How well do first-principles methods describe COS (R3m)?

Lattice constant a
- calculated, HSE06+D3: 6.356 Å
- expt.: 6.21 Å (F0_2, below 135 K)

Lattice constant c
- calculated, r2SCAN+D3(BJ): 5.846 Å
- calculated, HSE06+D3: 5.883 Å
- expt.: 5.87 Å (F0_2, below 135 K)